Calculated properties

amorphous InGaZnO_x (In/Ga/Zn molar ratio 3/1/1), mean spectrum of 8 random O atoms, defect-free, quenched sample 4, 1 eV broadening, energy scale calibrated to ZnO's measured peak | LAK with a full core hole on r2SCAN geometries (remark: not checked against measurements; a learned potential made the glass) | O K-edge σ$_{abs}$ at peak 1 of 2 0.88 Mb | O K-edge XAS peak cross-section (peak 2 of 2) 0.84 Mb
amorphous InGaZnO_x (In/Ga/Zn molar ratio 2/2/1), mean spectrum of 8 random O atoms, defect-free, quenched sample 1, 1 eV broadening, energy scale calibrated to ZnO's measured peak | r2SCAN with a full core hole (remark: not checked against measurements; a learned potential made the glass) | O K-edge σ$_{abs}$ at peak 1 of 2 1.00 Mb | O K-edge XAS peak cross-section (peak 2 of 2) 0.89 Mb